{"compound": "α-Al2O3", "system": "defect pair of a Si-on-Al substitution and interstitial H, total magnetic moment 0 μB for q = +2 and 1 μB for q = +1", "method": "r²SCAN", "remark": "it has rearranged away from the named sites; one charge is never the lowest (negative U); the pair isn't bound at some charges; one vibration describes it poorly; such values missed their lab check", "Huang–Rhys S of the final charge state +2 after a vertical transition at the geometry of charge state +1": 26, "effective mode energy in charge state +2, one-dimensional +2/+1 configuration coordinate [meV]": 165, "effective mode energy in charge state +1, one-dimensional +2/+1 configuration coordinate [meV]": 74}
{"compound": "(101) surface of α-cristobalite SiO2 with 4.9 Q³ silanols/nm²", "system": "band of the bend of OH bonded to Si (the higher in wavenumber of 2 such; one mode per cell) at the reacting site after the step O-HfBr3* + NH3 → O-HfBr2(NH2)* + HBr (earlier: HfBr4 binds at O-H and loses Br as HBr), in-plane cell area of 1.6 nm²", "method": "PBEsol", "remark": "not checked against measurements; another conformer than in r2SCAN+rVV10; the product may have lower forms", "IR intensity per cell with the field normal to the surface [km/mol]": 13}